rMS-RPBEl gives MoO4Tl (Cmmm) a DOS within ~0.4 eV of EF of 0.111 states/eV per atom, a spin polarization P close to the Fermi level of 78.77 % and a maximum local spin moment of 0.869 Bohr magnetons.
LDA predicts that a Re dopant on a Fe site in B2 FeSi (1 of 16 replaced) has a DOS within ~0.4 eV of EF of 0.306 states/eV per atom.
rVV10 gives HfNb2S8Sn (P2/m) a DOS within ~0.4 eV of EF of 0.446 states/eV per atom.
r2SCAN+SOC gives Ag3AsSe4 (P-43m) a DOS within ~0.4 eV of EF of 0.381 states/eV per atom.
HSE06 gives an Al dopant on a Ge site (site 1 of 2) in GeNi2 (P-62m) (1 of 9 replaced) (remark: doubtful: it relaxed to a cell whose proportions differ from the given one's by over 8%) a DOS within ~0.4 eV of EF of 0.267 states/eV per atom.
LDA predicts that a Te dopant on a P site in AsPSe2Y4 (P2/m) (1 of 4 replaced) has a DOS within ~0.4 eV of EF of 0.343 states/eV per atom.
PBEsol predicts that a neutral Co-on-Pt antisite (site 2 of 5) in CoMoPt14 (P4/mmm) (32 atoms per supercell) has a DOS within ~0.4 eV of EF of 1.260 states/eV per atom, a spin polarization P close to the Fermi level of -17.22 %, a total spin moment ms of the cell of 9.366 Bohr magnetons and a maximum local spin moment of 2.088 Bohr magnetons.
LDA gives a neutral Sc vacancy (next to 2 C and 1 N) in Sc8C3N (R-3m) (24-atom cell) a DOS within ~0.4 eV of EF of 0.782 states/eV per atom.
PBEsol predicts that Sn substituting for Ge in ScGe (C2/c) (1 in 14) has a DOS within ~0.4 eV of EF of 0.516 states/eV per atom.
PBEsol gives MoN8Sc7 (P4/mmm) (far configuration) a DOS within ~0.4 eV of EF of 0.198 states/eV per atom.
PBEsol predicts that Ga3Ti4V (I4/mcm) has a DOS within ~0.4 eV of EF of 1.058 states/eV per atom, a spin polarization P close to the Fermi level of -3.90 %, a G_VRH of 70.36 GPa, a Hill Young's modulus EH of 180.2 GPa, an elastic stiffness c11 of 258.2 GPa and an elastic stiffness c12 of 91.84 GPa.
PBEsol predicts that a neutral P vacancy in Ga3N2P (I-4m2) (30 atoms per supercell) has a DOS within ~0.4 eV of EF of 0.160 states/eV per atom.
r2SCAN gives an Al dopant on a Ga site (site 2 of 2) in Ga2GeIn2Te5 (Cm) (1 of 6 replaced) a DOS within ~0.4 eV of EF of 0.342 states/eV per atom.
HSE06 gives a Ta dopant on a Zr site in AlScZr (I4mm) (1 of 9 replaced) a DOS within ~0.4 eV of EF of 0.542 states/eV per atom.
PBEsol gives a neutral Ni vacancy in Al2Cu2Hf2NiRh (P-4m2) (32 atoms per supercell) a DOS within ~0.4 eV of EF of 0.536 states/eV per atom.
r2SCAN predicts that a neutral Sb-on-Sc antisite in Pd6SbSc (P4/mmm) (32 atoms per supercell) has a DOS within ~0.4 eV of EF of 0.404 states/eV per atom.